Computed values

formula  space group  case  functional  result
Pd2Ni3  R-3m, no. 166  (10-11)-oriented surface, 4.5 Å thick film  r²SCAN+rVV10  near-Fermi-level density of states (DOS, window half-width ≈ 0.2 eV) 1.166 states/eV per atom; degree of spin polarisation around EF -61.06 %; largest local spin magnetic moment μ_spin 0.993 μ_B
SrNi2F6  P-31m  (11-20) surface, 10.4 Å film  DFT (PBEsol)  net spin moment 0.44 μB per atom